Computed values

Task: estimate the transition-state theory on ωB97M(2)//PBE0-D3(BJ) result for the gas-phase reaction Ti(C5Me5)(OMe)3 + H2 → TiH(OMe)3 + C5Me5H (remark: not checked against measurements).
Answer: log10 of the pseudo-first-order rate constant in s⁻¹ at 100 Pa of co-reactant and 200 °C -21.7, log10 of the pseudo-first-order rate constant in s⁻¹ at 100 Pa of co-reactant and 300 °C -17.4 and log10 of the pseudo-first-order rate constant in s⁻¹ at 100 Pa of co-reactant and 400 °C -14.3

Task: estimate the transition-state theory on ωB97M(2)//PBE0-D3(BJ) result for the gas-phase reaction In(OEt)3 + H2S → In(OEt)2(SH) + EtOH (remark: not checked against measurements; the reactants first form a complex; the barrier from the reactants' complex may be much higher).
Answer: log10 of the pseudo-first-order rate constant in s⁻¹ at 100 Pa of co-reactant and 200 °C 6.1, log10 of the pseudo-first-order rate constant in s⁻¹ at 100 Pa of co-reactant and 300 °C 5.3 and log10 of the pseudo-first-order rate constant in s⁻¹ at 100 Pa of co-reactant and 400 °C 4.8

Task: estimate the transition-state theory on PBE0-D3(BJ) result for the gas-phase reaction GaMe3 + H2O → GaMe2(OH) + CH4 (remark: not checked against measurements; the barrier from the reactants' complex may be much higher).
Answer: log10 of the pseudo-first-order rate constant in s⁻¹ at 100 Pa of co-reactant and 200 °C -1.8, log10 of the pseudo-first-order rate constant in s⁻¹ at 100 Pa of co-reactant and 300 °C -1.0 and log10 of the pseudo-first-order rate constant in s⁻¹ at 100 Pa of co-reactant and 400 °C -0.4

Q: What does transition-state theory on CCSD(T)//PBE0-D3(BJ) give for the gas-phase reaction RuCp(dmpd) + H2 → Ru(dmpd)H + CpH (dmpd: 2,4-dimethylpentadienyl) (remark: not checked against measurements; the saddle lies below the separated products; oxidative addition wasn't searched)?
A: The log10 of the pseudo-first-order rate constant in s⁻¹ at 100 Pa of co-reactant and 200 °C is -23.5, the log10 of the pseudo-first-order rate constant in s⁻¹ at 100 Pa of co-reactant and 300 °C is -17.7 and the log10 of the pseudo-first-order rate constant in s⁻¹ at 100 Pa of co-reactant and 400 °C is -13.6.

Task: estimate the transition-state theory on ωB97M-V//PBE0-D3(BJ) result for the gas-phase reaction GeMe4 + H2O → GeMe3(OH) + CH4 (remark: not checked against measurements; the barrier from the reactants' complex may be much higher).
Answer: log10 of the pseudo-first-order rate constant in s⁻¹ at 100 Pa of co-reactant and 200 °C -19.5, log10 of the pseudo-first-order rate constant in s⁻¹ at 100 Pa of co-reactant and 300 °C -15.5 and log10 of the pseudo-first-order rate constant in s⁻¹ at 100 Pa of co-reactant and 400 °C -12.7

Q: What does transition-state theory on ωB97M-V//PBE0-D3(BJ) give for the gas-phase reaction Ti(OiPr)4 + SiH4 → TiH(OiPr)3 + SiH3(OiPr) (remark: not checked against measurements; the saddle lies below the separated products; a lower saddle may have been missed)?
A: The log10 of the pseudo-first-order rate constant in s⁻¹ at 100 Pa of co-reactant and 200 °C is -4.5, the log10 of the pseudo-first-order rate constant in s⁻¹ at 100 Pa of co-reactant and 300 °C is -3.4 and the log10 of the pseudo-first-order rate constant in s⁻¹ at 100 Pa of co-reactant and 400 °C is -2.6.

Task: estimate the transition-state theory on ωB97M(2)//PBE0-D3(BJ) result for the gas-phase reaction RuCpEt(CO)2 + H2O → RuEt(OH)(CO)2 + CpH (remark: not checked against measurements; the saddle lies below the separated products; the barrier from the reactants' complex may be much higher).
Answer: log10 of the pseudo-first-order rate constant in s⁻¹ at 100 Pa of co-reactant and 200 °C -14.7, log10 of the pseudo-first-order rate constant in s⁻¹ at 100 Pa of co-reactant and 300 °C -11.7 and log10 of the pseudo-first-order rate constant in s⁻¹ at 100 Pa of co-reactant and 400 °C -9.6

Q: What does transition-state theory on r²SCAN-D4//PBE0-D3(BJ) give for the gas-phase reaction NiCp2 + H2O → NiCp(OH) + CpH (remark: not checked against measurements; the saddle lies below the separated products; the barrier from the reactants' complex may be much higher)?
A: The log10 of the pseudo-first-order rate constant in s⁻¹ at 100 Pa of co-reactant and 200 °C is -6.7, the log10 of the pseudo-first-order rate constant in s⁻¹ at 100 Pa of co-reactant and 300 °C is -5.0 and the log10 of the pseudo-first-order rate constant in s⁻¹ at 100 Pa of co-reactant and 400 °C is -3.7.

Q: What does transition-state theory on ωB97M-V//PBE0-D3(BJ) give for the gas-phase reaction TiCp(NMe2)3 + HF → TiCpF(NMe2)2 + HNMe2 (remark: not checked against measurements; the reactants first form a complex; the barrier from the reactants' complex may be much higher)?
A: The log10 of the pseudo-first-order rate constant in s⁻¹ at 100 Pa of co-reactant and 200 °C is 4.9, the log10 of the pseudo-first-order rate constant in s⁻¹ at 100 Pa of co-reactant and 300 °C is 4.3 and the log10 of the pseudo-first-order rate constant in s⁻¹ at 100 Pa of co-reactant and 400 °C is 3.9.

Q: What does transition-state theory on ωB97M(2)//ωB97M-V give for the gas-phase reaction InI3 + HF → InFI2 + HI (remark: not checked against measurements; the saddle lies below the separated products; the barrier from the reactants' complex may be much higher)?
A: The log10 of the pseudo-first-order rate constant in s⁻¹ at 100 Pa of co-reactant and 200 °C is -2.1, the log10 of the pseudo-first-order rate constant in s⁻¹ at 100 Pa of co-reactant and 300 °C is -1.2 and the log10 of the pseudo-first-order rate constant in s⁻¹ at 100 Pa of co-reactant and 400 °C is -0.5.

Task: estimate the transition-state theory on CCSD(T)//PBE0-D3(BJ) result for the gas-phase reaction InCp3 + H2O → InCp2(OH) + CpH (remark: not checked against measurements; the saddle lies below the separated products; the barrier from the reactants' complex may be much higher).
Answer: log10 of the pseudo-first-order rate constant in s⁻¹ at 100 Pa of co-reactant and 200 °C -1.8, log10 of the pseudo-first-order rate constant in s⁻¹ at 100 Pa of co-reactant and 300 °C -1.3 and log10 of the pseudo-first-order rate constant in s⁻¹ at 100 Pa of co-reactant and 400 °C -1.0

Task: estimate the transition-state theory on PBE0-D3(BJ) result for the gas-phase reaction Hf(NMe2)4 + H2O → Hf(NMe2)3(OH) + HNMe2 (remark: not checked against measurements; the reactants first form a complex; the barrier from the reactants' complex may be much higher).
Answer: log10 of the pseudo-first-order rate constant in s⁻¹ at 100 Pa of co-reactant and 200 °C 4.6, log10 of the pseudo-first-order rate constant in s⁻¹ at 100 Pa of co-reactant and 300 °C 4.2 and log10 of the pseudo-first-order rate constant in s⁻¹ at 100 Pa of co-reactant and 400 °C 3.9

Q: What does transition-state theory on ωB97M(2)//PBE0-D3(BJ) give for the gas-phase reaction V(OMe)4 + NH3 → V(NH2)(OMe)3 + MeOH (remark: not checked against measurements; the barrier from the reactants' complex may be much higher)?
A: The log10 of the pseudo-first-order rate constant in s⁻¹ at 100 Pa of co-reactant and 200 °C is -4.0, the log10 of the pseudo-first-order rate constant in s⁻¹ at 100 Pa of co-reactant and 300 °C is -2.8 and the log10 of the pseudo-first-order rate constant in s⁻¹ at 100 Pa of co-reactant and 400 °C is -2.0.

Q: What does transition-state theory on CCSD(T)//PBE0-D3(BJ) give for the gas-phase reaction Ge(NMe2)4 + H2O → Ge(NMe2)3(OH) + HNMe2 (remark: not checked against measurements; the barrier from the reactants' complex may be much higher)?
A: The log10 of the pseudo-first-order rate constant in s⁻¹ at 100 Pa of co-reactant and 200 °C is -6.2, the log10 of the pseudo-first-order rate constant in s⁻¹ at 100 Pa of co-reactant and 300 °C is -4.6 and the log10 of the pseudo-first-order rate constant in s⁻¹ at 100 Pa of co-reactant and 400 °C is -3.5.

Task: estimate the transition-state theory on r²SCAN-D4//PBE0-D3(BJ) result for the gas-phase reaction RuCp(allyl)(CO) + NH3 → Ru(allyl)(NH2)(CO) + CpH (remark: not checked against measurements; the saddle lies below the separated products; the barrier from the reactants' complex may be much higher).
Answer: log10 of the pseudo-first-order rate constant in s⁻¹ at 100 Pa of co-reactant and 200 °C -13.6, log10 of the pseudo-first-order rate constant in s⁻¹ at 100 Pa of co-reactant and 300 °C -10.8 and log10 of the pseudo-first-order rate constant in s⁻¹ at 100 Pa of co-reactant and 400 °C -8.8

Task: estimate the transition-state theory on ωB97M-V//PBE0-D3(BJ) result for the gas-phase reaction RuCp(dmpd) + NH3 → Ru(dmpd)(NH2) + CpH (dmpd: 2,4-dimethylpentadienyl) (remark: not checked against measurements; the saddle lies below the separated products; the barrier from the reactants' complex may be much higher).
Answer: log10 of the pseudo-first-order rate constant in s⁻¹ at 100 Pa of co-reactant and 200 °C -20.9, log10 of the pseudo-first-order rate constant in s⁻¹ at 100 Pa of co-reactant and 300 °C -16.9 and log10 of the pseudo-first-order rate constant in s⁻¹ at 100 Pa of co-reactant and 400 °C -14.1

Q: What does transition-state theory on ωB97M-V//PBE0-D3(BJ) give for the gas-phase reaction InMe3 + HF → InMe2F + CH4 (remark: not checked against measurements; the barrier from the reactants' complex may be much higher)?
A: The log10 of the pseudo-first-order rate constant in s⁻¹ at 100 Pa of co-reactant and 200 °C is 3.0, the log10 of the pseudo-first-order rate constant in s⁻¹ at 100 Pa of co-reactant and 300 °C is 3.1 and the log10 of the pseudo-first-order rate constant in s⁻¹ at 100 Pa of co-reactant and 400 °C is 3.1.

Q: What does transition-state theory on ωB97M-V//PBE0-D3(BJ) give for the gas-phase reaction Ga(NEt2)3 + H2O → Ga(NEt2)2(OH) + HNEt2 (remark: not checked against measurements; the saddle lies below the separated products; the reactants first form a complex; the barrier from the reactants' complex may be much higher)?
A: The log10 of the pseudo-first-order rate constant in s⁻¹ at 100 Pa of co-reactant and 200 °C is 4.3, the log10 of the pseudo-first-order rate constant in s⁻¹ at 100 Pa of co-reactant and 300 °C is 3.8 and the log10 of the pseudo-first-order rate constant in s⁻¹ at 100 Pa of co-reactant and 400 °C is 3.6.

Q: What does transition-state theory on r²SCAN-D4//PBE0-D3(BJ) give for the gas-phase reaction Sn(NMe2)4 + H2S → Sn(NMe2)3(SH) + HNMe2 (remark: not checked against measurements; the reactants first form a complex; the barrier from the reactants' complex may be much higher)?
A: The log10 of the pseudo-first-order rate constant in s⁻¹ at 100 Pa of co-reactant and 200 °C is 5.2, the log10 of the pseudo-first-order rate constant in s⁻¹ at 100 Pa of co-reactant and 300 °C is 4.9 and the log10 of the pseudo-first-order rate constant in s⁻¹ at 100 Pa of co-reactant and 400 °C is 4.6.

Task: estimate the transition-state theory on ωB97M(2)//PBE0-D3(BJ) result for the gas-phase reaction SeCl2 + H2O → SeCl(OH) + HCl (remark: not checked against measurements; the barrier from the reactants' complex may be much higher).
Answer: log10 of the pseudo-first-order rate constant in s⁻¹ at 100 Pa of co-reactant and 200 °C -7.3, log10 of the pseudo-first-order rate constant in s⁻¹ at 100 Pa of co-reactant and 300 °C -5.6 and log10 of the pseudo-first-order rate constant in s⁻¹ at 100 Pa of co-reactant and 400 °C -4.4

Q: What does transition-state theory on PBE0-D3(BJ) give for the gas-phase reaction SiH2I2 + HF → SiHFI2 + H2 (remark: not checked against measurements; the barrier from the reactants' complex may be much higher)?
A: The log10 of the pseudo-first-order rate constant in s⁻¹ at 100 Pa of co-reactant and 200 °C is -10.3, the log10 of the pseudo-first-order rate constant in s⁻¹ at 100 Pa of co-reactant and 300 °C is -7.9 and the log10 of the pseudo-first-order rate constant in s⁻¹ at 100 Pa of co-reactant and 400 °C is -6.2.

Q: What does transition-state theory on ωB97M(2)//PBE0-D3(BJ) give for the gas-phase reaction Cu(thd)2 + H2 → CuH(thd) + Hthd (thd: 2,2,6,6-tetramethyl-3,5-heptanedionato) (remark: not checked against measurements; the saddle lies below the separated products; oxidative addition wasn't searched)?
A: The log10 of the pseudo-first-order rate constant in s⁻¹ at 100 Pa of co-reactant and 200 °C is -10.2, the log10 of the pseudo-first-order rate constant in s⁻¹ at 100 Pa of co-reactant and 300 °C is -7.7 and the log10 of the pseudo-first-order rate constant in s⁻¹ at 100 Pa of co-reactant and 400 °C is -5.9.

Task: estimate the transition-state theory on ωB97M-V//PBE0-D3(BJ) result for the gas-phase reaction NbI5 + H2O → NbI4(OH) + HI (remark: not checked against measurements; the barrier from the reactants' complex may be much higher).
Answer: log10 of the pseudo-first-order rate constant in s⁻¹ at 100 Pa of co-reactant and 200 °C -0.3, log10 of the pseudo-first-order rate constant in s⁻¹ at 100 Pa of co-reactant and 300 °C 0.2 and log10 of the pseudo-first-order rate constant in s⁻¹ at 100 Pa of co-reactant and 400 °C 0.6

Q: What does transition-state theory on PBE0-D3(BJ) give for the gas-phase reaction TiCl4 + SiH4 → TiHCl3 + SiH3Cl (remark: not checked against measurements)?
A: The log10 of the pseudo-first-order rate constant in s⁻¹ at 100 Pa of co-reactant and 200 °C is -8.9, the log10 of the pseudo-first-order rate constant in s⁻¹ at 100 Pa of co-reactant and 300 °C is -6.6 and the log10 of the pseudo-first-order rate constant in s⁻¹ at 100 Pa of co-reactant and 400 °C is -5.1.